DFT results

amorphous SiO2 with 4.1 OH per nm², reaction O-H* + (O)2InMe* → (O)3In* + CH4 (later ligand exchange; following O-H* + InMe3 → O-InMe2* + CH4 and then O-H* + O-InMe2* → (O)2InMe* + CH4; the grafted In is bonded to two O of the surface), 1.45 nm² cell by rev-vdW-DF2//r2SCAN+rVV10 (remark: not checked against measurements; may be largely strain; one patch of a glass that a learned potential made) -> reaction energy with products at infinite separation 0.54 eV
clean (110) surface of molybdenum, reaction PhCOOH → C7H5O2* + H* (by C-H scission; PhCOOH = benzoic acid), simulation cell cross-section 1.12 nm² by optB88-vdW//r2SCAN+rVV10 (remark: not checked against measurements) -> E(adsorbed products) − E(separated reactants) -3.42 eV
Ru(CH3)Cl(CO)3* → RuCl(CO)3* + CH3* on Al-terminated RuAl(100) by RPBE//rev-vdW-DF2 (remark: this method puts whole depositions too far uphill) -> surface reaction energy ΔE, each adsorbate in its own cell -0.80 eV
CH3C(C)CH3* -> CH3C(C)CH2* + H* on γ-TiAl(110) with Al termination by optB88-vdW//rev-vdW-DF2 (remark: not checked against measurements) -> surface reaction energy ΔE, each adsorbate in its own cell -0.13 eV